First-principles data

Calculations on Zr6IrBi2 (P-62m, #189) with r2SCAN meta-GGA yield a mass per unit volume of 9.44 g/cm^3, an E_hull (compound itself excluded from the hull) of -43 meV atom⁻¹, an energy of cohesion of 5.67 eV atom⁻¹ and a N(EF) of 0.60 per eV per atom. Calculations on La4Bi2S9 (Pnma) with r2SCAN+rVV10 yield a mass per unit volume of 5.67 g/cm^3, an E_hull (compound itself excluded from the hull) of 13 meV atom⁻¹ and an energy of cohesion of 5.15 eV atom⁻¹. With r2SCAN meta-GGA, we obtain for Tb2RuPt (Fm-3m, #225) a mass per unit volume of 12.55 g/cm^3 and a N(EF) of 0.406 per eV per atom. With r2SCAN meta-GGA, we obtain for LiIrSb (P4/nmm, #129) a mass per unit volume of 9.66 g/cm^3, an E_hull (compound itself excluded from the hull) of -1 meV atom⁻¹, an energy of cohesion of 4.21 eV atom⁻¹ and a N(EF) of 0.46 per eV per atom. Experiment gives Hf2SnC (P63/mmc) a density of 11.8 g/cm³ (theoretical density from lattice parameters). With r2SCAN+rVV10, we obtain for Hf2SnC MAX phase a mass per unit volume of 11.80 g/cm^3, an E_hull (compound itself excluded from the hull) of -23 meV atom⁻¹, an energy of cohesion of 7.01 eV atom⁻¹ and a N(EF) of 0.37 per eV per atom. Experimentally, SbSeI (Pnma) has a density of 5.8 g/cm³ (single crystal). Calculations on SbSeI (P3m1, #156) with r2SCAN meta-GGA yield a mass per unit volume of 5.25 g/cm^3, an E_hull (compound itself excluded from the hull) of 43 meV atom⁻¹ and an energy of cohesion of 2.43 eV atom⁻¹. With r2SCAN meta-GGA, we obtain for LaAlGe (I41md, #109) a mass per unit volume of 5.60 g/cm^3, an E_hull (compound itself excluded from the hull) of -85 meV atom⁻¹ and a N(EF) of 0.11 per eV per atom. With r2SCAN meta-GGA, we obtain for Ti2WMo3Re4 (R-3m, #166) a mass per unit volume of 14.33 g/cm^3, an E_hull (compound itself excluded from the hull) of 53 meV atom⁻¹, an energy of cohesion of 6.68 eV atom⁻¹ and a N(EF) of 0.40 per eV per atom.